DFT results

Crystal	Space group	Case	Functional	Result
cubic Pt4ThGe12	Im-3, no. 204	gold at the platinum position (Au(Pt)), 1 of 8 replaced	HSE	density of states N(E) averaged over approximately EF ± 0.4 eV 0.349 states/eV per atom
tetragonal SnAg4	I4/m, no. 87	(1 0 1)-oriented surface, film 10.6 angstroms in thickness	LDA	calculated band-gap energy 0.0 eV